Simulation summary

## Mn2Co2RhSb (manganese cobalt rhodium antimonide) (space group P-3m1, #164)
r²SCAN results
magnetic moment per atom: 1.67 μ_B/atom

## Ca2Ni3Ge2 (space group R-3m)
r²SCAN results
D_calc: 5.14 g/cm³
decomposition energy ΔE_d (compound minus competing phases): 286 meV/atom
energy of cohesion: 3.92 eV/atom
N(E_F): 0.57 per eV per atom